According to r²SCAN, Zr₃Be₅Zn [R32, no. 155] has a bulk elastic modulus of 122 GPa.
At the rev-vdW-DF2 level, Lu₄CO₂Se₂ [R-3m, no. 166] shows an atomic volume of 17 Å³/atom.
According to PBE, cesium phosphate [P2₁/m, no. 11] has an atomic volume of 23 Å³/atom.
At the r²SCAN level, BaZn₄ [I4/mmm, no. 139] shows a crystallographic density Dx of 6.07 g/cm^3, a cohesion energy of 1.78 eV/atom and a density of states at the Fermi energy of 0.667 per eV per atom.
According to HSE06, on the structure from r2SCAN, silicon triboride [P2/m, no. 10] has a high-frequency dielectric constant (HSE06) of 9.68.
According to r²SCAN, Pb₃Fe₂F₁₀ [Immm, no. 71] has an atomic volume of 14 Å³/atom.
According to r²SCAN, LuNiIn [P-62m, no. 189] has a bulk elastic modulus of 100 GPa.
At the r2SCAN+U level, CsFeO₂ [P4₁2₁2, no. 92] shows a heat of formation of -1.8 eV/atom.
At the r²SCAN level, Sr2SiS4 [P21/m] shows a heat of formation of -1.8 eV/atom.
At the r²SCAN level, K7NaBaCu [P-3m1] shows a heat of formation of 0.0 eV/atom.
According to PBE, Co₂Ge₃S₃ [R-3, no. 148] has a G of 74 GPa and a modulus of elasticity of 180 GPa.
According to an optimally tuned hybrid (PBE-based, with a spin-orbit correction), potassium hexachlorotantalate(V) [I-4, no. 82] has a computed difference between the minimum direct gap and the fundamental gap with the optimally tuned hybrid functional of 0.00 eV.